Relaxed structures from a DFT study of HCOOH adsorbed on Ru(10-15) precovered with 1.8 acac per nm²

They can include metastable forms and reference structures, such as a clean host or a free molecule. Learned potentials proposed many of the starting structures, and made any amorphous part.

A slab (C16H23O8Ru100), relaxed in rev-vdW-DF2 with the first 50 atoms held:
147
Lattice="14.2115 0 0 -6.4626 11.9131 0 0 0 25" pbc="T T F"
Ru 7.378 0.919 6
Ru 6.086 3.301 6
Ru 4.793 5.684 6
Ru 3.501 8.067 6
Ru 2.208 10.449 6
Ru 0.273 0.148 6.134
Ru -1.02 2.53 6.134
Ru -2.312 4.913 6.134
Ru -3.605 7.296 6.134
Ru -4.897 9.678 6.134
Ru 4.793 1.058 6.803
Ru 3.501 3.441 6.803
Ru 2.208 5.824 6.803
Ru 0.916 8.206 6.803
Ru -0.377 10.589 6.803
Ru 11.899 0.287 6.937
Ru 10.607 2.67 6.937
Ru 9.314 5.053 6.937
Ru 8.022 7.435 6.937
Ru 6.729 9.818 6.937
Ru 2.208 1.198 7.607
Ru 0.916 3.581 7.607
Ru -0.377 5.963 7.607
Ru -1.669 8.346 7.607
Ru -2.962 10.729 7.607
Ru 9.314 0.427 7.741
Ru 8.022 2.81 7.741
Ru 6.729 5.192 7.741
Ru 5.437 7.575 7.741
Ru 4.144 9.957 7.741
Ru -0.377 1.338 8.411
Ru -1.669 3.72 8.411
Ru -2.962 6.103 8.411
Ru -4.254 8.485 8.411
Ru -5.547 10.868 8.411
Ru 6.729 0.567 8.544
Ru 5.437 2.949 8.544
Ru 4.144 5.332 8.544
Ru 2.852 7.714 8.544
Ru 1.559 10.097 8.544
Ru 11.25 1.477 9.214
Ru 9.957 3.86 9.214
Ru 8.665 6.242 9.214
Ru 7.372 8.625 9.214
Ru 6.08 11.008 9.214
Ru 4.144 0.706 9.348
Ru 2.852 3.089 9.348
Ru 1.559 5.471 9.348
Ru 0.267 7.854 9.348
Ru -1.026 10.237 9.348
Ru 8.67 1.621 10.023
Ru 7.387 4.007 10.024
Ru 6.081 6.385 10.026
Ru 4.797 8.774 10.023
Ru 3.501 11.148 10.005
Ru 1.568 0.857 10.127
Ru 0.282 3.24 10.131
Ru -1.013 5.621 10.125
Ru -2.301 8.001 10.117
Ru -3.605 10.378 10.116
Ru 6.069 1.754 10.784
Ru 4.791 4.146 10.768
Ru 3.501 6.526 10.789
Ru 2.206 8.91 10.79
Ru 0.907 11.284 10.784
Ru 13.177 0.979 10.949
Ru 11.89 3.367 10.945
Ru 9.304 8.123 10.946
Ru 10.589 5.754 10.954
Ru 8.003 10.507 10.955
Ru 3.482 1.88 11.623
Ru -1.693 11.398 11.605
Ru 10.567 1.101 11.727
Ru 9.287 3.492 11.729
Ru 2.203 4.279 11.652
Ru 7.991 5.88 11.725
Ru 0.901 6.646 11.654
Ru 6.71 8.258 11.715
Ru -0.388 9.056 11.679
Ru 5.424 10.644 11.738
Ru -0.424 4.45 12.325
Ru -1.69 6.798 12.327
Ru -2.982 9.164 12.321
Ru -4.272 11.505 12.308
Ru 0.885 1.994 12.365
Ru 7.948 1.236 12.473
Ru 6.698 3.639 12.457
Ru 5.37 5.988 12.482
Ru 4.095 8.393 12.471
Ru 2.777 10.779 12.481
Ru 12.556 2.237 13.15
Ru 11.296 4.604 13.114
Ru 8.72 9.328 13.104
Ru 10.027 6.973 13.151
Ru 1.617 8.579 13.226
Ru 7.449 11.755 13.15
Ru 5.42 1.445 13.28
Ru 4.152 3.781 13.25
Ru 2.878 6.203 13.29
Ru 0.339 10.966 13.336
O 0.669 1.347 14.436
O 10.341 5.571 14.809
O 8.9 7.987 14.757
C -0.316 2.205 14.881
H 0.98 3.936 14.871
O 6.404 11.277 14.877
H -2.419 9.646 14.964
H 6.172 8.019 15.106
H 3.732 11.504 15.088
O 4.454 3.38 15.218
C 12.169 0.356 15.325
C 4.479 1.004 15.279
H 3.393 1.144 15.3
C 12.611 1.708 15.331
C 5.258 2.236 15.262
O -0.309 11.152 15.273
O 2.954 6.444 15.428
C -1.548 11.572 15.363
C 0.243 3.449 15.531
H 9.653 3.162 15.641
H 7.098 3.265 15.626
C 8.124 7.384 15.611
C -2.564 10.503 15.648
H -3.597 10.864 15.566
H -0.552 4.171 15.765
C 9.491 5.281 15.752
H 12.006 2.409 15.905
C 4.372 11.902 15.901
H 7.15 1.514 16.003
C 6.531 2.42 16.043
H 4.546 4.519 15.999
C 6.864 8.094 15.972
C 8.434 6.118 16.134
H 7.047 9.169 16.117
H 10.324 0.837 16.373
C 9.702 3.954 16.41
H 0.761 3.166 16.465
C 3.64 6.274 16.451
H 4.502 11.087 16.63
O 4.517 5.356 16.694
H -2.39 10.127 16.671
H 10.712 3.927 16.851
H 7.759 5.732 16.897
H 6.384 7.654 16.855
H 6.292 2.642 17.101
H 8.964 3.754 17.195
H 3.511 6.986 17.289

A slab (C16H23O8Ru100), relaxed in rev-vdW-DF2 with the first 50 atoms held:
147
Lattice="14.2115 0 0 -6.4626 11.9131 0 0 0 25" pbc="T T F"
Ru 7.378 0.919 6
Ru 6.086 3.301 6
Ru 4.793 5.684 6
Ru 3.501 8.067 6
Ru 2.208 10.449 6
Ru 0.273 0.148 6.134
Ru -1.02 2.53 6.134
Ru -2.312 4.913 6.134
Ru -3.605 7.296 6.134
Ru -4.897 9.678 6.134
Ru 4.793 1.058 6.803
Ru 3.501 3.441 6.803
Ru 2.208 5.824 6.803
Ru 0.916 8.206 6.803
Ru -0.377 10.589 6.803
Ru 11.899 0.287 6.937
Ru 10.607 2.67 6.937
Ru 9.314 5.053 6.937
Ru 8.022 7.435 6.937
Ru 6.729 9.818 6.937
Ru 2.208 1.198 7.607
Ru 0.916 3.581 7.607
Ru -0.377 5.963 7.607
Ru -1.669 8.346 7.607
Ru -2.962 10.729 7.607
Ru 9.314 0.427 7.741
Ru 8.022 2.81 7.741
Ru 6.729 5.192 7.741
Ru 5.437 7.575 7.741
Ru 4.144 9.957 7.741
Ru -0.377 1.338 8.411
Ru -1.669 3.72 8.411
Ru -2.962 6.103 8.411
Ru -4.254 8.485 8.411
Ru -5.547 10.868 8.411
Ru 6.729 0.567 8.544
Ru 5.437 2.949 8.544
Ru 4.144 5.332 8.544
Ru 2.852 7.714 8.544
Ru 1.559 10.097 8.544
Ru 11.25 1.477 9.214
Ru 9.957 3.86 9.214
Ru 8.665 6.242 9.214
Ru 7.372 8.625 9.214
Ru 6.08 11.008 9.214
Ru 4.144 0.706 9.348
Ru 2.852 3.089 9.348
Ru 1.559 5.471 9.348
Ru 0.267 7.854 9.348
Ru -1.026 10.237 9.348
Ru 8.668 1.622 10.019
Ru 7.388 4.008 10.024
Ru 6.081 6.383 10.025
Ru 4.79 8.773 10.028
Ru 3.499 11.147 10.01
Ru 1.571 0.859 10.128
Ru 0.286 3.24 10.135
Ru -1.013 5.62 10.124
Ru -2.302 8.003 10.116
Ru -3.605 10.377 10.118
Ru 6.067 1.763 10.775
Ru 4.783 4.141 10.771
Ru 3.5 6.525 10.758
Ru 2.205 8.907 10.794
Ru 0.91 11.279 10.777
Ru 13.179 0.98 10.947
Ru 11.89 3.369 10.943
Ru 9.305 8.124 10.945
Ru 10.586 5.754 10.956
Ru 8.002 10.504 10.955
Ru 3.482 1.899 11.636
Ru 0.9 6.642 11.639
Ru -1.693 11.394 11.608
Ru 10.564 1.099 11.728
Ru 9.289 3.496 11.726
Ru 2.217 4.284 11.666
Ru 7.993 5.877 11.722
Ru 6.698 8.259 11.716
Ru -0.391 9.053 11.677
Ru 5.419 10.642 11.74
Ru -0.434 4.448 12.326
Ru -1.689 6.8 12.323
Ru -2.985 9.16 12.324
Ru -4.274 11.504 12.31
Ru 0.884 1.988 12.365
Ru 7.939 1.238 12.468
Ru 6.696 3.641 12.458
Ru 5.335 5.981 12.49
Ru 4.097 8.379 12.47
Ru 2.796 10.802 12.477
Ru 12.553 2.234 13.147
Ru 11.299 4.604 13.116
Ru 8.716 9.326 13.104
Ru 7.444 11.753 13.149
Ru 10.025 6.974 13.152
Ru 5.433 1.425 13.266
Ru 4.184 3.801 13.32
Ru 2.882 6.194 13.288
Ru 1.547 8.599 13.32
Ru 0.321 10.99 13.313
O 0.667 1.339 14.435
O 10.321 5.559 14.802
O 8.871 7.972 14.755
C -0.311 2.201 14.884
H 0.994 3.928 14.873
O 6.39 11.276 14.875
H 6.143 7.979 15.011
H -2.541 9.559 15.027
C 1.6 7.407 15.083
H 3.711 11.553 15.052
C 4.396 0.898 15.199
H 3.309 1.035 15.197
O 4.386 3.28 15.201
O 2.414 6.385 15.247
O -0.402 11.046 15.239
C 12.16 0.363 15.317
C 12.613 1.71 15.33
C 5.159 2.147 15.254
H 0.547 7.287 15.397
C -1.627 11.472 15.363
C 0.252 3.445 15.528
O 2.057 8.69 15.541
H 3.041 8.656 15.521
H 9.593 3.133 15.565
C 8.074 7.35 15.576
H 6.985 3.157 15.712
C 9.446 5.249 15.717
C -2.63 10.415 15.722
H -3.664 10.786 15.711
H -0.543 4.168 15.761
C 10.815 0.009 15.879
H 12.01 2.415 15.903
C 6.796 8.04 15.908
H 7.032 1.393 16.036
C 6.41 2.297 16.082
C 8.379 6.077 16.086
H 6.963 9.113 16.089
H 10.313 0.859 16.359
C 9.64 3.908 16.351
H 0.771 3.166 16.463
H 4.461 11.097 16.6
H -2.388 10.036 16.729
H 10.645 3.865 16.801
H 7.687 5.674 16.826
H 6.279 7.573 16.755
H 6.128 2.487 17.134
H 8.892 3.697 17.123

A slab (C16H23O8Ru100), relaxed in rev-vdW-DF2 with the first 50 atoms held:
147
Lattice="14.2115 0 0 -6.4626 11.9131 0 0 0 25" pbc="T T F"
Ru 7.378 0.919 6
Ru 6.086 3.301 6
Ru 4.793 5.684 6
Ru 3.501 8.067 6
Ru 2.208 10.449 6
Ru 0.273 0.148 6.134
Ru -1.02 2.53 6.134
Ru -2.312 4.913 6.134
Ru -3.605 7.296 6.134
Ru -4.897 9.678 6.134
Ru 4.793 1.058 6.803
Ru 3.501 3.441 6.803
Ru 2.208 5.824 6.803
Ru 0.916 8.206 6.803
Ru -0.377 10.589 6.803
Ru 11.899 0.287 6.937
Ru 10.607 2.67 6.937
Ru 9.314 5.053 6.937
Ru 8.022 7.435 6.937
Ru 6.729 9.818 6.937
Ru 2.208 1.198 7.607
Ru 0.916 3.581 7.607
Ru -0.377 5.963 7.607
Ru -1.669 8.346 7.607
Ru -2.962 10.729 7.607
Ru 9.314 0.427 7.741
Ru 8.022 2.81 7.741
Ru 6.729 5.192 7.741
Ru 5.437 7.575 7.741
Ru 4.144 9.957 7.741
Ru -0.377 1.338 8.411
Ru -1.669 3.72 8.411
Ru -2.962 6.103 8.411
Ru -4.254 8.485 8.411
Ru -5.547 10.868 8.411
Ru 6.729 0.567 8.544
Ru 5.437 2.949 8.544
Ru 4.144 5.332 8.544
Ru 2.852 7.714 8.544
Ru 1.559 10.097 8.544
Ru 11.25 1.477 9.214
Ru 9.957 3.86 9.214
Ru 8.665 6.242 9.214
Ru 7.372 8.625 9.214
Ru 6.08 11.008 9.214
Ru 4.144 0.706 9.348
Ru 2.852 3.089 9.348
Ru 1.559 5.471 9.348
Ru 0.267 7.854 9.348
Ru -1.026 10.237 9.348
Ru 8.673 1.621 10.021
Ru 7.386 4.009 10.025
Ru 6.083 6.386 10.02
Ru 4.796 8.773 10.021
Ru 3.499 11.147 10.012
Ru 1.571 0.858 10.127
Ru 0.282 3.24 10.133
Ru -1.012 5.619 10.126
Ru -2.303 8 10.114
Ru -3.605 10.377 10.115
Ru 6.078 1.769 10.763
Ru 4.783 4.138 10.776
Ru 3.496 6.521 10.786
Ru 2.208 8.915 10.787
Ru 0.913 11.282 10.788
Ru 13.18 0.977 10.947
Ru 11.89 3.369 10.943
Ru 9.303 8.124 10.948
Ru 10.589 5.758 10.954
Ru 8.003 10.505 10.955
Ru 3.49 1.892 11.639
Ru 0.893 6.662 11.65
Ru -1.703 11.401 11.592
Ru 10.565 1.102 11.728
Ru 9.284 3.49 11.732
Ru 2.205 4.269 11.666
Ru 7.997 5.879 11.72
Ru 6.705 8.26 11.716
Ru -0.387 9.049 11.658
Ru 5.421 10.649 11.737
Ru -0.431 4.449 12.328
Ru -1.684 6.802 12.326
Ru -2.987 9.163 12.321
Ru -4.269 11.502 12.311
Ru 0.885 1.993 12.365
Ru 7.961 1.242 12.465
Ru 6.697 3.639 12.457
Ru 5.367 5.978 12.484
Ru 4.1 8.385 12.469
Ru 2.803 10.762 12.48
Ru 12.549 2.232 13.146
Ru 11.296 4.605 13.113
Ru 8.725 9.333 13.106
Ru 7.448 11.755 13.149
Ru 2.901 6.213 13.22
Ru 10.034 6.976 13.154
Ru 5.445 1.423 13.261
Ru 4.165 3.808 13.322
Ru 1.59 8.559 13.282
Ru 0.272 10.971 13.295
O 0.655 1.345 14.435
O 10.36 5.587 14.813
O 8.886 7.984 14.75
C -0.331 2.198 14.884
H 0.959 3.931 14.877
O 6.392 11.269 14.866
H 3.716 11.513 15.01
H 6.158 7.956 15.082
O 4.423 3.326 15.224
H -1.353 9.485 15.181
H -2.833 10.482 15.245
C 12.149 0.348 15.305
H 3.694 0.901 15.315
C 4.788 0.969 15.303
C 12.595 1.698 15.326
C 5.332 2.307 15.279
C -0.988 11.623 15.305
H 7.046 3.585 15.44
O 1.746 8.187 15.397
O 0.351 11.494 15.37
C 0.224 3.442 15.536
C 8.12 7.379 15.61
C -1.803 10.39 15.617
H 9.704 3.186 15.68
H -0.574 4.159 15.773
C 9.524 5.302 15.771
C 4.338 11.894 15.847
H 7.369 1.867 15.86
H 11.985 2.398 15.898
C 6.64 2.684 15.924
C 6.839 8.06 15.952
H 6.993 9.142 16.088
C 8.462 6.13 16.154
H 0.94 10.477 16.164
H 10.281 0.825 16.317
C 9.756 3.985 16.442
H 0.746 3.159 16.468
C 1.739 8.664 16.543
H 4.443 11.068 16.567
H -1.839 10.261 16.715
H 6.356 7.618 16.832
H 10.772 3.97 16.869
H 7.803 5.743 16.93
O 1.371 9.845 16.919
H 6.454 2.919 16.989
H 9.029 3.785 17.237
H 2.084 8.029 17.38

A slab (C16H23O8Ru100), relaxed in rev-vdW-DF2 with the first 50 atoms held:
147
Lattice="14.2115 0 0 -6.4626 11.9131 0 0 0 25" pbc="T T F"
Ru 7.378 0.919 6
Ru 6.086 3.301 6
Ru 4.793 5.684 6
Ru 3.501 8.067 6
Ru 2.208 10.449 6
Ru 0.273 0.148 6.134
Ru -1.02 2.53 6.134
Ru -2.312 4.913 6.134
Ru -3.605 7.296 6.134
Ru -4.897 9.678 6.134
Ru 4.793 1.058 6.803
Ru 3.501 3.441 6.803
Ru 2.208 5.824 6.803
Ru 0.916 8.206 6.803
Ru -0.377 10.589 6.803
Ru 11.899 0.287 6.937
Ru 10.607 2.67 6.937
Ru 9.314 5.053 6.937
Ru 8.022 7.435 6.937
Ru 6.729 9.818 6.937
Ru 2.208 1.198 7.607
Ru 0.916 3.581 7.607
Ru -0.377 5.963 7.607
Ru -1.669 8.346 7.607
Ru -2.962 10.729 7.607
Ru 9.314 0.427 7.741
Ru 8.022 2.81 7.741
Ru 6.729 5.192 7.741
Ru 5.437 7.575 7.741
Ru 4.144 9.957 7.741
Ru -0.377 1.338 8.411
Ru -1.669 3.72 8.411
Ru -2.962 6.103 8.411
Ru -4.254 8.485 8.411
Ru -5.547 10.868 8.411
Ru 6.729 0.567 8.544
Ru 5.437 2.949 8.544
Ru 4.144 5.332 8.544
Ru 2.852 7.714 8.544
Ru 1.559 10.097 8.544
Ru 11.25 1.477 9.214
Ru 9.957 3.86 9.214
Ru 8.665 6.242 9.214
Ru 7.372 8.625 9.214
Ru 6.08 11.008 9.214
Ru 4.144 0.706 9.348
Ru 2.852 3.089 9.348
Ru 1.559 5.471 9.348
Ru 0.267 7.854 9.348
Ru -1.026 10.237 9.348
Ru 8.665 1.622 10.023
Ru 7.389 4.014 10.023
Ru 6.08 6.385 10.01
Ru 4.791 8.772 10.022
Ru 3.51 11.156 10.023
Ru 1.574 0.857 10.13
Ru 0.285 3.237 10.12
Ru -1.019 5.612 10.119
Ru -2.309 8.005 10.13
Ru -3.601 10.383 10.132
Ru 6.062 1.761 10.808
Ru 4.796 4.151 10.765
Ru 3.493 6.521 10.779
Ru 2.189 8.91 10.777
Ru 0.904 11.29 10.77
Ru 11.893 3.357 10.945
Ru 9.299 8.128 10.945
Ru 8.012 10.515 10.942
Ru 13.174 0.989 10.955
Ru 10.589 5.738 10.953
Ru 0.892 6.63 11.611
Ru -0.395 9.041 11.632
Ru -1.682 11.416 11.64
Ru 10.577 1.111 11.723
Ru 3.491 1.88 11.658
Ru 9.289 3.493 11.715
Ru 2.208 4.295 11.673
Ru 8.005 5.881 11.735
Ru 6.684 8.25 11.727
Ru 5.41 10.645 11.727
Ru 0.896 2.032 12.33
Ru -0.4 4.397 12.326
Ru -1.687 6.738 12.309
Ru -4.308 11.593 12.326
Ru -3.002 9.131 12.373
Ru 7.944 1.213 12.486
Ru 6.705 3.662 12.454
Ru 5.345 6.006 12.482
Ru 4.064 8.387 12.471
Ru 2.814 10.792 12.458
Ru 11.303 4.559 13.103
Ru 10.022 6.974 13.141
Ru 8.666 9.373 13.147
Ru 7.422 11.747 13.116
Ru 12.616 2.208 13.15
Ru 5.521 1.468 13.322
Ru 4.151 3.803 13.265
Ru 2.909 6.241 13.329
Ru 1.552 8.582 13.267
Ru 0.295 10.947 13.308
O -3.253 8.426 14.448
O 12.915 0.793 14.805
O 11.459 3.202 14.752
O 8.918 6.449 14.825
C -4.244 9.275 14.897
H 8.736 3.228 15.019
H 0.076 4.81 15.023
H 6.217 6.782 15.041
H -2.889 10.934 14.967
H 3.599 1.346 15.199
C 5.215 2.44 15.188
O 4.446 3.519 15.235
O 2.197 6.315 15.245
C 0.523 8.072 15.208
H -0.565 8.204 15.205
O 0.512 10.454 15.199
C 8.227 7.429 15.302
C 8.669 8.781 15.313
C 1.284 9.321 15.256
O 4.549 1.188 15.403
C 0.967 6.733 15.363
C 10.666 2.581 15.577
H 5.709 10.275 15.561
C -3.679 10.489 15.587
C 12.039 0.48 15.718
C -0.031 5.669 15.712
H -1.067 6.031 15.687
H 3.112 10.332 15.703
H 6.136 2.452 15.795
H -4.461 11.236 15.786
C 9.39 3.272 15.916
C 6.895 7.056 15.877
H 8.067 9.476 15.899
H 3.158 8.57 16.039
C 10.972 1.309 16.088
H 9.562 4.342 16.108
C 2.537 9.474 16.08
C 5.766 11.05 16.347
H 6.433 7.87 16.449
H 6.995 6.158 16.504
H -3.219 10.187 16.545
H 0.203 5.295 16.723
H 10.282 0.906 16.829
H 8.873 2.8 16.761
H 6.775 10.999 16.79
H 2.258 9.672 17.132
H 5.023 10.842 17.125

A slab (C16H23O8Ru100), relaxed in rev-vdW-DF2 with the first 50 atoms held:
147
Lattice="14.2115 0 0 -6.4626 11.9131 0 0 0 25" pbc="T T F"
Ru 7.378 0.919 6
Ru 6.086 3.301 6
Ru 4.793 5.684 6
Ru 3.501 8.067 6
Ru 2.208 10.449 6
Ru 0.273 0.148 6.134
Ru -1.02 2.53 6.134
Ru -2.312 4.913 6.134
Ru -3.605 7.296 6.134
Ru -4.897 9.678 6.134
Ru 4.793 1.058 6.803
Ru 3.501 3.441 6.803
Ru 2.208 5.824 6.803
Ru 0.916 8.206 6.803
Ru -0.377 10.589 6.803
Ru 11.899 0.287 6.937
Ru 10.607 2.67 6.937
Ru 9.314 5.053 6.937
Ru 8.022 7.435 6.937
Ru 6.729 9.818 6.937
Ru 2.208 1.198 7.607
Ru 0.916 3.581 7.607
Ru -0.377 5.963 7.607
Ru -1.669 8.346 7.607
Ru -2.962 10.729 7.607
Ru 9.314 0.427 7.741
Ru 8.022 2.81 7.741
Ru 6.729 5.192 7.741
Ru 5.437 7.575 7.741
Ru 4.144 9.957 7.741
Ru -0.377 1.338 8.411
Ru -1.669 3.72 8.411
Ru -2.962 6.103 8.411
Ru -4.254 8.485 8.411
Ru -5.547 10.868 8.411
Ru 6.729 0.567 8.544
Ru 5.437 2.949 8.544
Ru 4.144 5.332 8.544
Ru 2.852 7.714 8.544
Ru 1.559 10.097 8.544
Ru 11.25 1.477 9.214
Ru 9.957 3.86 9.214
Ru 8.665 6.242 9.214
Ru 7.372 8.625 9.214
Ru 6.08 11.008 9.214
Ru 4.144 0.706 9.348
Ru 2.852 3.089 9.348
Ru 1.559 5.471 9.348
Ru 0.267 7.854 9.348
Ru -1.026 10.237 9.348
Ru 8.664 1.617 10.027
Ru 7.376 3.995 10.024
Ru 6.082 6.384 10.017
Ru 4.801 8.775 10.025
Ru 3.502 11.15 10.016
Ru 1.573 0.856 10.126
Ru 0.283 3.241 10.127
Ru -1.013 5.616 10.128
Ru -2.31 7.998 10.124
Ru -3.591 10.385 10.131
Ru 6.08 1.75 10.767
Ru 4.796 4.14 10.785
Ru 3.507 6.526 10.765
Ru 2.212 8.913 10.766
Ru 0.905 11.288 10.77
Ru 13.175 0.975 10.948
Ru 11.885 3.372 10.945
Ru 10.594 5.732 10.925
Ru 9.297 8.139 10.921
Ru 8.004 10.509 10.97
Ru 3.486 1.877 11.627
Ru 0.892 6.655 11.634
Ru -0.404 9.043 11.628
Ru 10.559 1.101 11.733
Ru 9.295 3.501 11.718
Ru 2.188 4.273 11.657
Ru 7.982 5.867 11.714
Ru 6.714 8.259 11.728
Ru 5.424 10.644 11.739
Ru -1.661 11.425 11.677
Ru -0.403 4.435 12.318
Ru -1.698 6.783 12.317
Ru -2.989 9.169 12.321
Ru -4.26 11.538 12.317
Ru 0.88 1.997 12.357
Ru 7.904 1.193 12.501
Ru 6.675 3.611 12.473
Ru 5.39 6.037 12.472
Ru 4.139 8.388 12.454
Ru 2.787 10.783 12.471
Ru 12.549 2.23 13.126
Ru 9.935 6.925 13.099
Ru 8.753 9.318 13.149
Ru 11.299 4.622 13.151
Ru 7.44 11.777 13.158
Ru 5.452 1.443 13.316
Ru 4.127 3.834 13.291
Ru 2.815 6.17 13.258
Ru 1.609 8.543 13.277
Ru 0.303 10.916 13.343
O 0.641 1.395 14.449
H 0.904 4.012 14.837
H 7.072 6.689 14.81
H -1.282 7.883 14.792
O 6.314 11.334 14.838
C -0.35 2.25 14.886
H 7.974 4.914 14.877
C 3.967 2.688 15.05
H 3.664 11.588 14.98
C 10.069 5.537 15.137
C 0.583 8.876 15.146
O 9.106 9.167 15.135
O 0.103 10.151 15.147
O 4.866 1.741 15.215
H 9.139 3.614 15.186
O 11.251 4.914 15.168
C 10.067 6.986 15.238
C 8.903 7.849 15.152
C 12.093 0.432 15.271
C 12.567 1.771 15.313
H 2.918 2.447 15.296
O 2.502 6.332 15.332
C 8.88 4.651 15.438
H 0.01 6.806 15.423
C 2.001 8.736 15.44
C 0.177 3.521 15.506
O 4.383 3.99 15.509
C 7.494 7.434 15.501
H -3.2 7.465 15.508
C -0.426 7.811 15.484
H 6.871 8.335 15.453
C 2.838 7.584 15.553
H -0.64 4.223 15.724
H 3.61 4.58 15.704
H 2.503 9.672 15.697
C 10.73 0.108 15.804
H 11.944 2.499 15.838
H 4.882 6.99 15.812
H 4.643 8.768 15.804
C 4.215 7.804 16.116
H 10.206 0.988 16.197
H 0.691 3.274 16.453
H 8.647 4.707 16.517
H 7.458 7.022 16.524
H -0.797 7.982 16.512
H 4.357 11.257 16.592
H 4.144 7.805 17.219
